Formula & Symmetry & System & measured & Method & Remark & E$_{vac}$ − E$_{VBM}$ [eV] \\
\hline
O$_{2}$W & P6$_{3}$/mmc & two-dimensional crystal, 1L & - & rev-vdW-DF2 & - & 6.69 \\
β-NaFeO2-type GeN$_{2}$Zn & - & (010) facet, d$_{slab}$ = 9.6 Å & - & DFT-PBEsol & - & 6.04 \\
ordered Sn$_{0.5}$Ge$_{0.25}$Si$_{0.25}$ & R3m & (11$\bar{2}$0) facet, d$_{slab}$ = 6.4 Å, hydrogen termination & - & DFT-PBEsol & - & 4.63 \\
hexagonal-diamond Ge & P63/mmc & (0001) surface, 6.6 Å film, hydrogen-capped & - & vdW-DF-cx & - & 4.53 \\
BiSbSeTe$_{2}$ & P2/m & two-dimensional crystal, 1L & - & DFT-HSE06 & - & 5.35 \\
AsGa$_{5}$NP$_{3}$ & Imm2 & (100) facet, d$_{slab}$ = 3.8 Å & - & DFT-PBEsol & - & 5.01 \\
w-BN & - & (11$\bar{2}$0) facet, d$_{slab}$ = 12.8 Å & - & PBE0@PBE & - & 7.92 \\
In8Te2Se5S & Pm & sheet, 2 layers & - & PBE0@PBE & doubtful & 6.13 \\
3R-MoTe$_{2}$ & - & two-dimensional crystal, number of layers: 3 & MoTe2 (P63/mmc): ionisation energy = 4.9 eV ((0001) face, photoemission) & rVV10 & doubtful & 4.94 \\
LiMgH3 & R3c & (11-20) surface, 9.9 Å film & - & DFT-r2SCAN & - & 5.68 \\
quartz (O$_{2}$Si) & P3$_{2}$21 & (0001) facet, d$_{slab}$ = 5.5 Å & O2Si (amorphous): ionisation energy = 9.4 eV & DFT-PBE & - & 8.00 \\
SnO2 & P3121 & (0001) surface, 8.3 Å film & SnO2 (P42/mnm): ionisation energy = 8.6 eV & DFT-PBEsol & - & 7.42 \\